Computed values

Task: estimate the DD-r2SCAN result for interstitial silicon (Si_i) in beta-Si3N4 (spin-polarized, total moment 1 μB at charge state -3 and 0 μB at charge state -4, not the lowest-energy structure but a metastable one at charge state -4) (remark: an unsure charge correction).
Answer: total mass-weighted distortion ΔQ (-3/-4) 0.94 amu^½ Å and largest shift in atomic position between the relaxed -3 and -4 charge states 0.06 angstrom

Q: What does HSE06 give for a mercury-for-hafnium substitution (HgHf) in monoclinic HfO2 (total magnetic moment 0 μB for q = 0 and 1 μB for q = -1)?
A: The total mass-weighted distortion ΔQ (0/-1) is 6.10 amu^½ Å and the largest shift in atomic position between the relaxed 0 and -1 charge states is 0.89 angstrom.

Task: estimate the DD-r2SCAN result for Ag on Si's site in diamond cubic Si in Fd-3m (net spin 2 μB at charge +1 and 1 μB at charge 0) (remark: the spin is unsure).
Answer: total mass-weighted distortion ΔQ (+1/0) 1.54 amu^½ Å and largest shift in atomic position between the relaxed +1 and 0 charge states 0.09 angstrom

Task: estimate the HSE06 result for a vacancy of O in α-quartz SiO2 in P3221 (net spin 0 μB at charge 0 and 1 μB at charge -1) (remark: the same atoms are lower as another defect).
Answer: total mass-weighted distortion ΔQ (0/-1) 4.39 amu^½ Å and largest shift in atomic position between the relaxed 0 and -1 charge states 0.50 angstrom

Q: What does HSE06 give for Be on C's site in 4H-SiC in P63mc (on the quasi-cubic site of C, net spin 0 μB at charge +2 and 1 μB at charge +1, in a metastable form at charge +1) (remark: it has rearranged away from the named sites; one charge is never the lowest (negative U))?
A: The total mass-weighted distortion ΔQ (+2/+1) is 1.54 amu^½ Å and the largest shift in atomic position between the relaxed +2 and +1 charge states is 0.15 angstrom.